Calculated properties

At the PBEsol+DMFT level, Hf$_2$ZrCo$_3$ [P4/mmm] shows a largest screened d-shell local moment in the paramagnetic phase of 0.581 μB and a max. d-shell μ$_{inst}$ of 1.524 μB.
At the PBEsol+DMFT level, nitrogen incorporated on the oxygen sublattice (NO) in Fe$_3$AuO [Cmcm] (substituted fraction x = 1/6) shows a largest screened d-shell local moment in the paramagnetic phase of 2.851 μB and a max. d-shell μ$_{inst}$ of 3.002 μB.